{"formula": "orthorhombic Mg3CdSn2O8", "sg": "Imm2", "case": "N substituting for O (next to 1 Cd, 2 Mg and 1 Sn), 1-in-16 replacement", "xc": "r2SCAN", "substitution energy [eV]": 5.28}
{"formula": "Pt5S4Se3Te3", "sg": "P1", "case": "neutral S-on-Se antisite (site 3 of 3), 30-atom cell, from the pure elements", "xc": "r2SCAN+D3(BJ)", "E_f [eV]": -0.08}
{"formula": "cubic Cs2GeBr6", "sg": "Fm-3m", "case": "(110) slab, 11.3 Å thick", "xc": "HSE03", "theoretical VBM–CBM gap [eV]": 2.03}
{"formula": "Nb6CP2", "sg": "C2/m", "case": "neutral Nb vacancy (3-fold site), 27-atom cell", "xc": "HSE06", "D(E) averaged from about 0.4 eV below to about 0.4 eV above EF [states/eV per atom]": 0.403}
{"formula": "BaPdAgSn2", "sg": "Cmme", "xc": "HSE06", "D(E) averaged from about 0.4 eV below to about 0.4 eV above EF [states/eV per atom]": 0.422}
{"formula": "L12 Pt3In", "sg": "Pm-3m", "case": "Au substituting for In, 1 in 8", "xc": "r2SCAN+rVV10", "D(E) averaged from about 0.4 eV below to about 0.4 eV above EF [states/eV per atom]": 0.738}
{"formula": "hexagonal GdCd3", "sg": "P63/mmc", "case": "(0001) slab, 7.4 Å thick", "xc": "PBEsol", "average distance from each atom to its closest neighbor [Å]": 3.083, "height difference between the highest and lowest nuclei in the film [Å]": 5.103, "separation of the closest pair of atoms [Å]": 3.037}
{"formula": "FeIrGa", "sg": "P-62m", "xc": "r2SCAN", "remark": "without LO-TO splitting", "highest Γ-point phonon frequency [cm⁻¹]": 261}
{"formula": "orthorhombic Cu4ZnAl3", "sg": "Pmma", "case": "Sn substituting for Al (site 1 of 3), 1-in-12 replacement", "xc": "LDA", "D(E) averaged from about 0.4 eV below to about 0.4 eV above EF [states/eV per atom]": 0.221}
{"formula": "trigonal SrCu2Se2", "sg": "P-3m1", "case": "(11-20) slab, 6.2 Å thick", "xc": "r2SCAN", "electron affinity (EA) [eV]": 2.34}
{"formula": "AgS2", "sg": "Fmmm", "xc": "rVV10", "V/N [Å^3/atom]": 21.5}
{"formula": "tetragonal RbO8", "sg": "P4/mmm", "case": "neutral interstitial H, supercell of 36 atoms, under oxygen-rich conditions", "xc": "MACE-MPA-0 (machine-learned potential)", "remark": "doubtful: it includes the strain energy of another functional's geometry", "E_f [eV]": 1.23}
{"formula": "rhombohedral BaMg2Ag2Ga2", "sg": "R-3m", "xc": "r2SCAN", "length of lattice vector a [Å]": 4.563, "c-axis lattice parameter [Å]": 27.17, "mass density [g/cm³]": 5.503, "average distance from each atom to its closest neighbor [Å]": 2.836, "separation of the closest pair of atoms [Å]": 2.693}
{"formula": "NbIr", "sg": "Pmma", "case": "Zn substituting for Ir (site 1 of 2), 1 in 12", "xc": "r2SCAN", "length of lattice vector a [Å]": 13.73, "b-axis lattice constant [Å]": 2.857, "c-axis lattice parameter [Å]": 4.846, "mean dopant-site bond length (CN = 12) [Å]": 2.825, "volumetric strain based on volume per atom [%]": -0.077}
{"formula": "MgSc5Se6", "sg": "C2/m", "case": "(010) surface, 5.7 Å film", "xc": "HSE06", "D(E) averaged from about 0.2 eV below to about 0.2 eV above EF [states/eV per atom]": 0.398}
{"formula": "rhombohedral ZrBrCl", "sg": "R3m", "xc": "LDA", "electron effective mass m* [m_0]": 0.65}
{"formula": "Zr3IrGa5", "sg": "P31m", "xc": "HSE06", "D(E) averaged from about 0.4 eV below to about 0.4 eV above EF [states/eV per atom]": 0.323}
{"formula": "rhombohedral ScNi8Au3", "sg": "R3m", "case": "neutral Ni vacancy (site 2 of 4), 36-atom supercell, elemental reference states", "xc": "PBEsol", "E_f [eV]": 1.17}
{"formula": "orthorhombic K5H4F", "sg": "Immm", "xc": "HSE06", "theoretical widest DOS gap near the Fermi level EF [eV]": 4.699, "theoretical HOMO-LUMO energy gap ΔEHL [eV]": 4.699}
{"formula": "tetragonal TaTi5Fe2", "sg": "P-4m2", "xc": "r2SCAN-L", "remark": "doubtful: it includes the strain energy of another functional's geometry", "mixing enthalpy with respect to Pm-3n Ta3Fe and Pm-3n Ti3Fe [meV atom⁻¹]": -5.441}
{"formula": "ScPd6Ga2", "sg": "C2/m", "case": "(010) surface, 4.5 Å film", "xc": "r2SCAN", "average distance from each atom to its closest neighbor [Å]": 2.556, "height difference between the highest and lowest nuclei in the film [Å]": 2.385, "separation of the closest pair of atoms [Å]": 2.528}
{"formula": "monoclinic ZrTiSn2S8", "sg": "P2/m", "case": "Br substituting for S (next to 2 Sn and 1 Ti), 1-in-16 replacement", "xc": "rVV10", "substitution energy [eV]": -0.88}
{"formula": "AgNiPtO4", "sg": "Imma", "case": "neutral O vacancy (next to 1 Ag, 1 Ni and 2 Pt), 28-atom cell", "xc": "r2SCAN", "mean outward relaxation of the nearest neighbours around the defect [Å]": -0.242, "largest displacement of a host atom [Å]": 0.823}
{"formula": "trigonal Ag5Cu4", "sg": "P31m", "case": "(10-10) slab, 8.3 Å thick", "xc": "r2SCAN+D3(BJ)", "remark": "doubtful", "D(E) averaged from about 0.2 eV below to about 0.2 eV above EF [states/eV per atom]": 0.259}